Relaxed structures from a DFT study of octafluorocyclobutane adsorbed on bare Al(111)

They can include metastable forms and reference structures, such as a clean host or a free molecule. Learned potentials proposed many of the starting structures, and made any amorphous part.

A slab (Al64C4F8), relaxed in r2SCAN+rVV10 with the first 32 atoms held:
76
Lattice="11.281 0 0 -5.6405 9.7697 0 0 0 28" pbc="T T F"
Al 0 1.628 5
Al 2.82 1.628 5
Al 5.641 1.628 5
Al 8.461 1.628 5
Al -1.41 4.071 5
Al 1.41 4.071 5
Al 4.23 4.071 5
Al 7.051 4.071 5
Al -2.82 6.513 5
Al 0 6.513 5
Al 2.82 6.513 5
Al 5.641 6.513 5
Al -4.23 8.956 5
Al -1.41 8.956 5
Al 1.41 8.956 5
Al 4.23 8.956 5
Al 1.41 0.814 7.303
Al 4.23 0.814 7.303
Al 7.051 0.814 7.303
Al 9.871 0.814 7.303
Al 0 3.257 7.303
Al 2.82 3.257 7.303
Al 5.641 3.257 7.303
Al 8.461 3.257 7.303
Al -1.41 5.699 7.303
Al 1.41 5.699 7.303
Al 4.23 5.699 7.303
Al 7.051 5.699 7.303
Al -2.82 8.141 7.303
Al 0 8.141 7.303
Al 2.82 8.141 7.303
Al 5.641 8.141 7.303
Al 2.809 0.007 9.625
Al 5.625 0.008 9.624
Al 8.445 0.007 9.613
Al 11.27 0.006 9.613
Al 1.4 2.451 9.619
Al 4.218 2.45 9.627
Al 7.034 2.452 9.623
Al 9.857 2.452 9.614
Al -0.013 4.894 9.623
Al 2.808 4.892 9.625
Al 5.628 4.892 9.627
Al 8.446 4.894 9.625
Al -1.424 7.335 9.626
Al 1.396 7.334 9.622
Al 4.218 7.332 9.619
Al 7.039 7.333 9.625
Al -0.019 1.639 11.932
Al 8.441 1.639 11.936
Al -1.428 4.083 11.947
Al 1.391 8.965 11.945
Al 4.211 8.967 11.93
Al 2.802 1.638 11.956
Al 5.622 1.638 11.961
Al 1.391 4.081 11.953
Al 4.212 4.081 11.959
Al 7.033 4.081 11.961
Al -2.839 6.524 11.961
Al -0.018 6.524 11.955
Al 2.802 6.524 11.952
Al 5.623 6.524 11.956
Al -4.248 8.966 11.951
Al -1.429 8.966 11.961
F 8.209 0.16 15.382
F 0.575 1.137 15.385
F 9.547 2.456 15.37
F 4.876 8.61 15.362
C 8.957 0.358 16.473
C -0.174 0.934 16.474
C 9.744 1.721 16.47
C 4.679 9.341 16.465
F 8.227 0.159 17.573
F 0.555 1.127 17.575
F 9.544 2.464 17.56
F 4.879 8.593 17.552

A slab (Al64C4F8), relaxed in r2SCAN+rVV10 with the first 32 atoms held:
76
Lattice="11.281 0 0 -5.6405 9.7697 0 0 0 28" pbc="T T F"
Al 0 1.628 5
Al 2.82 1.628 5
Al 5.641 1.628 5
Al 8.461 1.628 5
Al -1.41 4.071 5
Al 1.41 4.071 5
Al 4.23 4.071 5
Al 7.051 4.071 5
Al -2.82 6.513 5
Al 0 6.513 5
Al 2.82 6.513 5
Al 5.641 6.513 5
Al -4.23 8.956 5
Al -1.41 8.956 5
Al 1.41 8.956 5
Al 4.23 8.956 5
Al 1.41 0.814 7.303
Al 4.23 0.814 7.303
Al 7.051 0.814 7.303
Al 9.871 0.814 7.303
Al 0 3.257 7.303
Al 2.82 3.257 7.303
Al 5.641 3.257 7.303
Al 8.461 3.257 7.303
Al -1.41 5.699 7.303
Al 1.41 5.699 7.303
Al 4.23 5.699 7.303
Al 7.051 5.699 7.303
Al -2.82 8.141 7.303
Al 0 8.141 7.303
Al 2.82 8.141 7.303
Al 5.641 8.141 7.303
Al 2.805 0.008 9.625
Al 5.627 0.004 9.615
Al 8.45 0.003 9.622
Al 11.268 0.007 9.628
Al 1.396 2.45 9.629
Al 7.039 2.447 9.606
Al 9.861 2.449 9.623
Al 4.212 2.451 9.618
Al -0.012 4.892 9.627
Al 2.805 4.893 9.628
Al 5.623 4.895 9.615
Al 8.451 4.893 9.613
Al -1.422 7.334 9.623
Al 1.397 7.332 9.627
Al 4.216 7.335 9.628
Al 7.036 7.337 9.623
Al 5.621 1.639 11.923
Al 8.442 1.637 11.94
Al 7.032 4.078 11.919
Al -2.84 6.523 11.944
Al -1.429 8.966 11.948
Al 1.392 8.966 11.95
Al -0.019 1.638 11.964
Al 2.802 1.639 11.96
Al -1.43 4.08 11.952
Al 1.391 4.08 11.964
Al 4.212 4.081 11.951
Al -0.019 6.523 11.957
Al 2.802 6.523 11.964
Al 5.623 6.522 11.955
Al -4.249 8.966 11.959
Al 4.212 8.966 11.963
F 7.264 4.528 15.24
F 6.225 1.218 15.254
F 8.665 2.273 15.501
F 4.838 3.474 15.589
C 6.438 1.812 16.437
C 7.104 3.929 16.428
C 7.831 2.538 16.509
C 5.715 3.202 16.558
F 6.193 0.957 17.428
F 7.394 4.778 17.412
F 8.447 2.349 17.68
F 5.151 3.384 17.757

A slab (Al64C4F8), relaxed in r2SCAN+rVV10 with the first 32 atoms held:
76
Lattice="11.281 0 0 -5.6405 9.7697 0 0 0 28" pbc="T T F"
Al 0 1.628 5
Al 2.82 1.628 5
Al 5.641 1.628 5
Al 8.461 1.628 5
Al -1.41 4.071 5
Al 1.41 4.071 5
Al 4.23 4.071 5
Al 7.051 4.071 5
Al -2.82 6.513 5
Al 0 6.513 5
Al 2.82 6.513 5
Al 5.641 6.513 5
Al -4.23 8.956 5
Al -1.41 8.956 5
Al 1.41 8.956 5
Al 4.23 8.956 5
Al 1.41 0.814 7.303
Al 4.23 0.814 7.303
Al 7.051 0.814 7.303
Al 9.871 0.814 7.303
Al 0 3.257 7.303
Al 2.82 3.257 7.303
Al 5.641 3.257 7.303
Al 8.461 3.257 7.303
Al -1.41 5.699 7.303
Al 1.41 5.699 7.303
Al 4.23 5.699 7.303
Al 7.051 5.699 7.303
Al -2.82 8.141 7.303
Al 0 8.141 7.303
Al 2.82 8.141 7.303
Al 5.641 8.141 7.303
Al 2.805 0.005 9.613
Al 5.63 0.005 9.616
Al 8.448 0.007 9.627
Al 11.265 0.007 9.624
Al 1.393 2.452 9.617
Al 4.217 2.453 9.609
Al 7.041 2.451 9.618
Al 9.857 2.451 9.627
Al -0.014 4.893 9.628
Al 2.805 4.895 9.623
Al 5.628 4.895 9.621
Al 8.448 4.893 9.626
Al -1.423 7.332 9.623
Al 1.397 7.334 9.628
Al 4.216 7.336 9.626
Al 7.036 7.334 9.624
Al 2.803 1.639 11.923
Al 5.62 1.64 11.925
Al 4.211 4.082 11.942
Al -4.25 8.967 11.95
Al -1.429 8.967 11.941
Al -0.02 1.639 11.955
Al 8.44 1.639 11.959
Al -1.43 4.082 11.962
Al 1.391 4.081 11.957
Al 7.03 4.081 11.952
Al -2.84 6.525 11.954
Al -0.02 6.525 11.962
Al 2.801 6.524 11.961
Al 5.621 6.524 11.954
Al 1.39 8.967 11.959
Al 4.211 8.966 11.96
F 5.659 1.376 15.268
F 2.195 1.773 15.259
F -1.942 9.355 15.53
F 4.153 3.559 15.562
C 5.026 1.439 16.448
C 2.82 1.692 16.442
C 3.796 0.462 16.532
C 4.049 2.668 16.549
F 5.903 1.331 17.444
F 1.935 1.785 17.433
F 4.116 3.282 17.735
F -1.92 9.599 17.707

A slab (Al64C4F8), relaxed in r2SCAN+rVV10 with the first 32 atoms held:
76
Lattice="11.281 0 0 -5.6405 9.7697 0 0 0 28" pbc="T T F"
Al 0 1.628 5
Al 2.82 1.628 5
Al 5.641 1.628 5
Al 8.461 1.628 5
Al -1.41 4.071 5
Al 1.41 4.071 5
Al 4.23 4.071 5
Al 7.051 4.071 5
Al -2.82 6.513 5
Al 0 6.513 5
Al 2.82 6.513 5
Al 5.641 6.513 5
Al -4.23 8.956 5
Al -1.41 8.956 5
Al 1.41 8.956 5
Al 4.23 8.956 5
Al 1.41 0.814 7.303
Al 4.23 0.814 7.303
Al 7.051 0.814 7.303
Al 9.871 0.814 7.303
Al 0 3.257 7.303
Al 2.82 3.257 7.303
Al 5.641 3.257 7.303
Al 8.461 3.257 7.303
Al -1.41 5.699 7.303
Al 1.41 5.699 7.303
Al 4.23 5.699 7.303
Al 7.051 5.699 7.303
Al -2.82 8.141 7.303
Al 0 8.141 7.303
Al 2.82 8.141 7.303
Al 5.641 8.141 7.303
Al 2.807 0.007 9.624
Al 5.628 0.006 9.626
Al 8.447 0.007 9.628
Al 11.267 0.009 9.626
Al 1.395 2.45 9.626
Al 4.217 2.448 9.618
Al 7.039 2.447 9.621
Al 9.859 2.449 9.627
Al -0.013 4.892 9.628
Al 2.803 4.893 9.62
Al 5.627 4.892 9.611
Al 8.451 4.891 9.619
Al -1.421 7.335 9.625
Al 1.395 7.335 9.627
Al 4.215 7.337 9.62
Al 7.039 7.337 9.617
Al 4.212 4.082 11.934
Al 7.032 4.082 11.935
Al -2.837 6.523 11.945
Al 5.622 6.523 11.933
Al -0.018 1.638 11.96
Al 2.802 1.639 11.952
Al 5.622 1.64 11.952
Al 8.442 1.639 11.961
Al -1.429 4.08 11.961
Al 1.392 4.081 11.959
Al -0.019 6.523 11.961
Al 2.8 6.523 11.952
Al -4.249 8.965 11.952
Al -1.428 8.966 11.956
Al 1.392 8.966 11.962
Al 4.212 8.965 11.959
F 4.564 3.759 15.393
F 7.217 3.952 15.412
F 4.327 6.407 15.429
F 6.975 6.6 15.376
C 5.058 4.332 16.497
C 6.626 4.46 16.499
C 4.93 5.901 16.509
C 6.498 6.029 16.487
F 4.56 3.738 17.583
F 7.202 3.978 17.602
F 4.367 6.384 17.619
F 7.01 6.623 17.566

A slab (Al64C4F8), relaxed in rev-vdW-DF2 with the first 32 atoms held:
76
Lattice="11.4311 0 0 -5.7155 9.8996 0 0 0 28.3724" pbc="T T F"
Al 0 1.65 5.066
Al 2.857 1.65 5.066
Al 5.716 1.65 5.066
Al 8.573 1.65 5.066
Al -1.429 4.125 5.066
Al 1.429 4.125 5.066
Al 4.286 4.125 5.066
Al 7.145 4.125 5.066
Al -2.857 6.6 5.066
Al 0 6.6 5.066
Al 2.857 6.6 5.066
Al 5.716 6.6 5.066
Al -4.286 9.075 5.066
Al -1.429 9.075 5.066
Al 1.429 9.075 5.066
Al 4.286 9.075 5.066
Al 1.429 0.825 7.4
Al 4.286 0.825 7.4
Al 7.145 0.825 7.4
Al 10.002 0.825 7.4
Al 0 3.3 7.4
Al 2.858 3.3 7.4
Al 5.716 3.3 7.4
Al 8.573 3.3 7.4
Al -1.429 5.775 7.4
Al 1.429 5.775 7.4
Al 4.286 5.775 7.4
Al 7.145 5.775 7.4
Al -2.857 8.249 7.4
Al 0 8.249 7.4
Al 2.858 8.249 7.4
Al 5.716 8.249 7.4
Al -1.422 2.473 9.742
Al 1.442 2.472 9.745
Al 4.295 7.415 9.746
Al -5.704 9.892 9.736
Al 2.862 9.894 9.743
Al 4.298 2.47 9.757
Al 7.15 2.472 9.756
Al -2.85 4.946 9.758
Al 0.009 4.947 9.753
Al 2.867 4.945 9.756
Al 5.725 4.943 9.758
Al -4.274 7.416 9.752
Al -1.419 7.419 9.758
Al 1.436 7.419 9.754
Al -2.843 9.893 9.752
Al 0.008 9.894 9.758
Al 0.022 1.637 12.089
Al 2.88 1.637 12.121
Al 5.737 1.638 12.136
Al 8.593 1.639 12.11
Al -1.408 4.114 12.119
Al 1.449 4.112 12.122
Al 4.307 4.113 12.131
Al 7.166 4.113 12.136
Al -2.836 6.588 12.136
Al 0.022 6.588 12.129
Al 2.879 6.588 12.124
Al 5.738 6.588 12.123
Al -4.263 9.061 12.109
Al -1.407 9.062 12.136
Al 1.449 9.062 12.122
Al 4.308 9.062 12.092
F -1.158 2.361 15.539
F 5.533 8.632 15.532
F 8.92 0.052 15.571
F 1.17 1.041 15.559
C 5.34 9.364 16.648
C 9.684 0.255 16.663
C 0.414 0.836 16.656
C 10.475 1.626 16.651
F -1.156 2.383 17.744
F 5.546 8.606 17.738
F 8.957 0.058 17.777
F 1.149 1.031 17.765

A slab (Al64C4F8), relaxed in vdW-DF2 with the first 32 atoms held:
76
Lattice="11.5698 0 0 -5.7849 10.0198 0 0 0 28.7168" pbc="T T F"
Al 0 1.67 5.128
Al 2.892 1.67 5.128
Al 5.785 1.67 5.128
Al 8.678 1.67 5.128
Al -1.446 4.175 5.128
Al 1.446 4.175 5.128
Al 4.338 4.175 5.128
Al 7.231 4.175 5.128
Al -2.892 6.68 5.128
Al 0 6.68 5.128
Al 2.892 6.68 5.128
Al 5.785 6.68 5.128
Al -4.338 9.185 5.128
Al -1.446 9.185 5.128
Al 1.446 9.185 5.128
Al 4.338 9.185 5.128
Al 1.446 0.835 7.49
Al 4.338 0.835 7.49
Al 7.231 0.835 7.49
Al 10.124 0.835 7.49
Al 0 3.34 7.49
Al 2.892 3.34 7.49
Al 5.785 3.34 7.49
Al 8.678 3.34 7.49
Al -1.446 5.845 7.49
Al 1.446 5.845 7.49
Al 4.338 5.845 7.49
Al 7.231 5.845 7.49
Al -2.892 8.349 7.49
Al 0 8.349 7.49
Al 2.892 8.349 7.49
Al 5.785 8.349 7.49
Al -1.424 2.497 9.849
Al 1.477 2.494 9.864
Al 4.363 2.491 9.883
Al 7.247 2.496 9.87
Al -2.872 5.001 9.875
Al 0.024 5.001 9.869
Al 2.917 4.996 9.877
Al 5.809 4.996 9.883
Al -4.312 7.499 9.88
Al -1.424 7.502 9.879
Al 1.467 7.5 9.87
Al 4.364 7.495 9.865
Al -5.755 10.002 9.852
Al -2.865 10.005 9.879
Al 0.019 10.006 9.876
Al 2.91 10.004 9.851
Al 0.039 1.648 12.232
Al 8.718 1.648 12.236
Al 4.377 9.163 12.236
Al 2.931 1.645 12.294
Al 5.827 1.645 12.299
Al -1.405 4.153 12.264
Al 1.484 4.151 12.28
Al 4.379 4.152 12.299
Al 7.274 4.151 12.299
Al -2.851 6.657 12.302
Al 0.04 6.657 12.284
Al 2.932 6.659 12.281
Al 5.826 6.659 12.296
Al -4.299 9.162 12.288
Al -1.405 9.161 12.302
Al 1.486 9.161 12.27
F 8.318 0.57 15.708
F 0.525 1.21 15.716
F 9.887 2.774 15.693
F 4.741 9.025 15.72
C 9.094 0.71 16.824
C -0.258 1.085 16.829
C 10.015 2.006 16.817
C 4.606 9.809 16.833
F 8.319 0.586 17.938
F 0.509 1.223 17.945
F 9.88 2.789 17.923
F 4.733 9.04 17.95
